First-principles data

* 2H delafossite AlAgO2: G0W0+BSE n at 589 nm including e–h interaction 2.338
* rhombohedral AgMgCl3 (R-3), +4.5% biaxial strain in the (0001) plane, other dimensions held: PET-OMAD-S+D3(BJ) (machine-learned potential) E_strain 19.64 meV per atom, mean in-plane normal stress in the tension-positive convention 3.435 GPa